First-principles data

## BP (F-43m) with Be on 3.12% of the B sites (1.3×10²¹ cm⁻³), periodic array of neutral dopants, at the undoped r2SCAN lattice, no spin-orbit coupling
TASK on r2SCAN geometries results
remark: not checked against measurements
valence band maximum minus Fermi energy for the pristine crystal with an equal number of holes in the rigid-band picture: 0.405 eV
g(EF) of the undoped host in the rigid-band model at equal hole concentration: 5.2e+21 per eV per cm³